Calculated properties

According to G0W0@r2SCAN, 12R-K₂LiAlF₆ has a computed Eg,dir − Eg (G0W0, no excitonic effects) of 0.00 eV.
At the G0W0@r2SCAN level, orthorhombic K₂HfS₃ in Cmc2₁ shows a computed Eg,dir − Eg (G0W0, no excitonic effects) of 0.00 eV.
At the G0W0@r2SCAN level, monoclinic sodium stannate in C2/c shows a computed Eg,dir − Eg (G0W0, no excitonic effects) of 0.07 eV.
At the G0W0@r2SCAN level, orthorhombic potassium cadmium trichloride in Pnma shows a computed Eg,dir − Eg (G0W0, no excitonic effects) of 0.24 eV.
According to G0W0@r2SCAN, K3Tb(PO4)2 in P21/m (remark: 4f levels left out) has a computed Eg,dir − Eg (G0W0, no excitonic effects) of 0.06 eV.
At the G0W0@r2SCAN level, tetragonal magnesium orthostannate in P4₁22 shows a computed Eg,dir − Eg (G0W0, no excitonic effects) of 0.09 eV.
According to G0W0@r2SCAN, cubic perovskite lithium barium hydride has a computed Eg,dir − Eg (G0W0, no excitonic effects) of 0.38 eV.
According to G0W0@r2SCAN, tetragonal CsAgH₂ in I-42d has a computed Eg,dir − Eg (G0W0, no excitonic effects) of 0.00 eV.
According to G0W0@r2SCAN, cristobalite-type boron phosphate has a computed Eg,dir − Eg (G0W0, no excitonic effects) of 0.27 eV.
According to G0W0@r2SCAN, monoclinic KNdSiS₄ in P2₁ (remark: 4f levels left out) has a computed Eg,dir − Eg (G0W0, no excitonic effects) of 0.07 eV.
At the G0W0@r2SCAN level, triclinic Na₂AlSi₃O₈(OH) in P-1 shows a computed Eg,dir − Eg (G0W0, no excitonic effects) of 0.02 eV.
At the G0W0@r2SCAN level, orthorhombic ordered Cs₀.₇₅Li₀.₂₅Cl in Amm2 shows a computed Eg,dir − Eg (G0W0, no excitonic effects) of 0.00 eV.